First-principles data

DFT-LDA gives PdNiGe [No. 129] (uniaxial strain ε = +0.5% along [001]) a mean density of states in a window of roughly ±0.2 eV centred on EF of 0.160 states/eV per atom, an elastic strain energy of 0.236 meV atom⁻¹ and a uniaxial stress (tension positive) of 1.130 GPa.